Simulation summary

* AlZr6N4 (space group Cmcm): DFT (r2SCAN) rigidity modulus 113 GPa, Young's modulus of elasticity 282 GPa
* GaCo$_4$Y$_4$ (space group C2/m, No. 12): DFT (r2SCAN) rigidity modulus 28 GPa, Young's modulus of elasticity 76 GPa
* Pt$_4$NaS$_8$ (space group R$\bar{3}$m, No. 166): DFT (r2SCAN) rigidity modulus 12 GPa, Young's modulus of elasticity 33 GPa
* AlCdSbTe (space group Pmm2, No. 25): r2SCAN+rVV10 rigidity modulus 20 GPa, Young's modulus of elasticity 53 GPa
* ZnY$_2$Se$_4$ (space group Fd$\bar{3}$m, No. 227): DFT (r2SCAN) rigidity modulus 26 GPa, Young's modulus of elasticity 68 GPa
* alpha-VBiPbO$_5$: DFT (r2SCAN) rigidity modulus 18 GPa, Young's modulus of elasticity 42 GPa
* Ta$_2$ScS$_4$ (space group Imm2, No. 44): DFT (r2SCAN) rigidity modulus 63 GPa, Young's modulus of elasticity 158 GPa
* Pd$_5$Mg$_2$Th (space group I4/mmm, No. 139): DFT (r2SCAN) rigidity modulus 49 GPa, Young's modulus of elasticity 129 GPa
* Bi2O2Te (space group I4/mmm): DFT (r2SCAN) rigidity modulus 35 GPa, Young's modulus of elasticity 92 GPa
* Zn$_3$Co (space group P6$_3$/mmc, No. 194): DFT (r2SCAN) rigidity modulus 56 GPa, Young's modulus of elasticity 146 GPa
* Zr2TaC2 (space group Pmmm): DFT (r2SCAN) rigidity modulus 130 GPa, Young's modulus of elasticity 325 GPa
* PbMoTi$_2$ (space group Fm$\bar{3}$m, No. 225): DFT (r2SCAN) rigidity modulus 43 GPa, Young's modulus of elasticity 117 GPa